Computed values

[r²SCAN+DMFT at 600 K with a fixed double counting, paramagnetic] intermetallic Fe3Sn7 (space group Im-3m), double counting: fixed, bands: r2scan, kelvin: 600: paramagnet's gap by DMFT = 0.0 eV, paramagnet's largest lasting local moment along one axis by DMFT = 0.90 μB, largest instantaneous local moment along one axis by DMFT = 1.96 μB